First-principles data

1. RuP8 in #12: r2SCANh net spin moment 0.0 μB per atom
2. MoO2Cl2 in #42: r2SCAN+rVV10 net spin moment 0.0 μB per atom
3. VNaN2 in #166: r2SCAN+rVV10 net spin moment 0.0 μB per atom
4. Mg3Pd3SnSb2 in I-4m2: r2SCAN meta-GGA net spin moment 0.0 μB per atom
5. ZrNb2AsTe3 in P21/m: r2SCAN+rVV10 (remark: the magnetic order is undecided) net spin moment 0.1 μB per atom
6. BiSrLiSe3 in #44: r2SCAN+rVV10 net spin moment 0.0 μB per atom
7. LiCaAs in Pnma: HSE06 hybrid DFT net spin moment 0.0 μB per atom
8. CaKBO3 in #12: r2SCAN meta-GGA net spin moment 0.0 μB per atom
9. Ag8MgSb in #83: r2SCAN meta-GGA net spin moment 0.0 μB per atom
10. La3Os in Cmcm: r2SCAN meta-GGA net spin moment 0.0 μB per atom
11. Cr2MnSe4 in #12: r2SCAN meta-GGA net spin moment 1.6 μB per atom
12. TlAgTe in Pnma: DFT (PBEsol) net spin moment 0.0 μB per atom
13. PbPd in #194: r2SCAN meta-GGA net spin moment 0.0 μB per atom
14. alpha-AlF3 in R-3c: r2SCAN+rVV10 net spin moment 0.0 μB per atom
15. Pd2LiSi in #225: r2SCAN meta-GGA net spin moment 0.0 μB per atom
16. Cs2KO3N in #108: r2SCAN+rVV10 net spin moment 0.0 μB per atom
17. IrTa in #123: DFT (PBE) net spin moment 0.0 μB per atom
18. ordered Sn0.5Ge0.5PSe3 in #1: r2SCAN+rVV10 net spin moment 0.0 μB per atom
19. ZnLiSiPN4 in #82: r2SCAN+rVV10 net spin moment 0.0 μB per atom
20. perovskite-type RbNbO3 in Amm2: DFT (PBEsol) net spin moment 0.0 μB per atom
21. NaMn2O4 in P2/m: r2SCAN+U (remark: the magnetic order is undecided) net spin moment 1.0 μB per atom
22. Zn3Rh2Y in #28: DFT (PBEsol) net spin moment 0.0 μB per atom
23. PbIrNaH6 in #156: r2SCAN meta-GGA net spin moment 0.0 μB per atom
24. Sn2InPr in #123: r2SCAN meta-GGA (remark: 4f moments left out) net spin moment 0.0 μB per atom
25. AuPd3BaK in #160: r2SCAN meta-GGA net spin moment 0.0 μB per atom
26. Hf5Al3 in I4/mcm: DFT (PBEsol) net spin moment 0.0 μB per atom
27. TaTiInO6 in #33: r2SCAN meta-GGA net spin moment 0.0 μB per atom
28. RhCoY2B4 in #11: r2SCAN meta-GGA net spin moment 0.0 μB per atom
29. RbIrPbH6 in F-43m: DFT (PBEsol) net spin moment 0.0 μB per atom
30. ScAg3F12 in #148: r2SCAN+rVV10 net spin moment 0.0 μB per atom
31. MgCu3S8 in #4: r2SCAN meta-GGA net spin moment 0.0 μB per atom
32. AlIrLaSi in #63: r2SCAN meta-GGA net spin moment 0.0 μB per atom